DFT results

- reaction AlCpCl2* → AlCpCl* + Cl* on Al/Ni-terminated NiAl(110): optB88-vdW//rev-vdW-DF2 (remark: this method puts whole depositions too far uphill) surface reaction energy ΔE, each adsorbate in its own cell 0.35 eV
- short-circuited W(110)/Hf0.5Zr0.5O2(001)/W(110) capacitor with a polar Pca2_1 film, 8 cation planes thick, ordered alloy, bcc W strained to fit the film, abrupt single-domain model, polarization counted from cubic fluorite, with 1/6 O added for each outermost cation at its top interface, polarized toward the top interface, at the interface that the polarization points away from: r2SCAN+rVV10 (remark: not checked against measurements) number of contacts per unit area between film Zr and electrode W atoms 13.9 per nm², length of the shortest contact between zirconium in the film and tungsten in the electrode 2.94 Å, average Zr(film)–W(electrode) contact distance 3.42 Å
- aqueous HF + H3O⁺ etch step on SiN_x (cage cluster Si4(NH)6, Si-N bond broken at corner SiH-NH, other corners H-passivated), 3 further explicit waters, etchant at 1 mol/L, its parts already together, associative path: r2SCAN-D4/SMD//B3LYP-D4 (remark: this method missed its lab check; in ωB97M-V/SMD the path only runs downhill; ωB97M-V's Si-N barriers are far below those from measured etch rates) ΔG‡(25 °C, largest rise from reactants or any earlier minimum) 0.0 kJ/mol, log10 of the reaction rate per bond in 1/s from the Eyring equation at 25 °C with the preassociated etchant complex at 1 M 12.8
- stepped 4H-SiC(0001) surface with bilayer steps, H-terminated except at the reaction site, reaction Cl* + H* → HCl(g) (recombinative desorption) at an atom of a step's edge and the lower terrace's nearest (C-Cl and Si-H), 2.62 nm² cell: transition-state theory on rev-vdW-DF2//r2SCAN+rVV10 (remark: r2SCAN+rVV10 missed its lab check on barriers) lg(k/s⁻¹) at 1100 °C 5.8, lg(k/s⁻¹) at 1350 °C 7.1, lg(k/s⁻¹) at 1600 °C 8.0
- isolated Cd⁰–Au⁰ atom pair, lowest electronic state found, relative to the separate atoms: scalar-relativistic r2SCAN (remark: not checked against measurements) interatomic potential at 1.5 Å 36.00 eV, interatomic potential at 1.6 Å 22.75 eV, interatomic potential at 1.8 Å 8.289 eV, interatomic potential at 2 Å 2.157 eV, interatomic potential at 2.2 Å -0.287 eV, interatomic potential at 2.4 Å -1.110 eV
- amorphous Ga-Zn oxide (Ga:Zn = 5:1), O atom (neighbours Ga at 1.84 Å (which has 4 O), Ga at 1.87 Å (4 O), Ga at 1.93 Å (5 O)), defect-free, quenched sample 2: LAK ΔSCF on r2SCAN geometries (remark: not checked against measurements; a learned potential made the glass) ΔBE(O 1s) relative to the O mean in the defect-free film 0.10 eV
- rupture of the Si–N bond of Si(NH2)2F-NHSiH3 (a model cluster for silicon nitride) by a water molecule with the aid of ethane-1,2-diamine in aqueous solution, 3 further explicit waters, etchant at 1 mol/L, an alternative to the lowest path found, associative path: LC-ωPBE-D3(BJ)/SMD//B3LYP-D4 (remark: this method missed its lab check; ωB97M-V's Si-N barriers are far below those from measured etch rates) ΔG‡(25 °C, largest rise from reactants or any earlier minimum) 63.9 kJ/mol
- gaseous Si(iPr)Cl3, name: trichloro(isopropyl)silane: ωB97M-V//ωB97X-D3(BJ) cation energy change on optimisation from the neutral molecule's geometry -0.91 eV
- F on O's site in amorphous Ga-Zn oxide (Ga:Zn = 1:1), at an O site originally bonded to Ga at 1.80 Å, Zn at 1.85 Å, Zn at 1.96 Å: r²SCAN (remark: a learned potential made the glass; not checked against measurements; one site in one model; the ion has left its site, so it's more like an interstitial near a neutral vacancy; includes a lasting rearrangement of the glass) charge-state transition level (-/+) under the CBM -0.28 eV
- CH3C(O)CHC(CH2)O on Si-terminated CoSi2(111): rev-vdW-DF2 nearest surface Si distance from adsorbate C 2.00 Å, nearest surface Si distance from adsorbate O 1.78 Å, nearest surface Co distance from adsorbate O 2.08 Å, longest intra-adsorbate C-C bond length 1.49 Å, longest carbon-oxygen bond length in the adsorbate 1.34 Å
- fragmentation of a free Li(OAc) molecule into Li⁺ + OAc⁻ by inelastic electron scattering: ωB97M-V//ωB97X-D3(BJ) (remark: not checked against measurements) thermochemical threshold at 0 K 7.39 eV
- clean (0001) facet of Ru, reaction MeSH → SMe* + H* (by S-H scission; MeSH = methanethiol), 1.01 nm² cell, gas at 10 Pa: transition-state theory on rev-vdW-DF2//r2SCAN+rVV10 (remark: this method missed its lab check on sticking probabilities) log10(net TOF / s⁻¹) at 150 °C, without competing reactions 4.6, log10(net TOF / s⁻¹) at 250 °C, without competing reactions 4.5, log10(net TOF / s⁻¹) at 350 °C, without competing reactions 4.5, log10(net TOF / s⁻¹) at 450 °C, without competing reactions 4.5